DFT results

| Crystal | Case | Method | Remark | Result |
|---|---|---|---|---|
| CH3CHO* → CH3CO* + H* on η2-CuAl(001) (Al/Cu-terminated, axis convention b < c < a) | - | optB88-vdW//rev-vdW-DF2 | not checked against measurements | energy change of the surface reaction, each species adsorbed on its own 0.44 eV |
| amorphous SiO2 with one OH group to six Si (modelled as Si36O75H6) | reaction Si-OH + CH3OH → Si-OCH3 + H2O of one molecule with one Si-OH bond, at one 1.61 Å bond picked for a low transition state, with the attacked Si bonded to 4 O, and the leaving O to 1 H and 1 Si at an angle of 121° to the bond | rev-vdW-DF2 on r2SCAN+rVV10 geometries | the same calculation in r2SCAN+rVV10 missed its lab check on reaction energies; the glass is a bond-switching model; includes a lasting rearrangement of the glass | reaction energy ΔE (from the isolated molecule and bare glass, byproduct released as gas, negative if favorable) 0.35 eV |
| the reaction Hf(NH3)I* → Hf(NH3)* + I* on Hf/N-terminated HfN(100) | - | optB88-vdW//rev-vdW-DF2 | this method puts whole depositions too far uphill | energy change of the surface reaction, each species adsorbed on its own 0.53 eV |
| otherwise H-passivated Ge(001)-2×1 surface | reaction CH3* + H* → CH4(g) (recombinative desorption) at neighbouring atoms of two dimers in one row (Ge-CH3 and Sn-H), 2.56 nm² cell | HSE06-D3(BJ)//r2SCAN+rVV10 | not checked against measurements | ΔE to the non-interacting products (reaction energy) 0.91 eV; energy change of reaction up to the adsorbed products 0.70 eV; energy of desorption of the gaseous product 0.21 eV |
| cleavage of HCN* into CN* and H* on Ir(111) with 6.8 CN per nm² preadsorbed | 1.03 nm² cell | r2SCAN+rVV10//rev-vdW-DF2 | not checked against measurements; the layer rearranges into a higher form than its reference, and a lower one may exist; the search may have missed a lower arrangement of the layer | energy change of the surface reaction, each species adsorbed on its own 1.35 eV |
| decomposition of surface-bound HCOOH to surface-bound COOH and H on Mo(321) with 6.3 coadsorbed Br atoms per nm² | 1.11 nm² cell | r2SCAN+rVV10//rev-vdW-DF2 | not checked against measurements | energy change of the surface reaction, each species adsorbed on its own -0.62 eV |
| otherwise clean InN(11-20) surface | reaction Cl* + H* → HCl(g) (recombinative desorption) at two bonded surface atoms (In-Cl and N-H), 1.40 nm² cell | HSE06-D3(BJ)//r2SCAN+rVV10 | not checked against measurements | ΔE to the non-interacting products (reaction energy) 2.79 eV |
| the reaction Ta(CH3)2(NH)Cl2* → Ta(CH3)2Cl2* + NH* on N-terminated ε-TaN(10-11) | - | RPBE//rev-vdW-DF2 | this method puts whole depositions too far uphill | energy change of the surface reaction, each species adsorbed on its own -0.38 eV |